Computed values

DFT-r2SCAN gives the Fe13Ge2 (11-1) surface in C2/m a specific surface energy of 2.42 J/m^2.
r²SCAN+U gives the K2FeF5 (100) surface in C2/m a specific surface energy of 0.26 J/m^2.
DFT-r2SCAN gives the TaVCo (111) surface in Amm2 a specific surface energy of 3.05 J/m^2.
DFT-r2SCAN predicts that the CdAsP (100) surface in Pna2_1 has a specific surface energy of 0.48 J/m^2.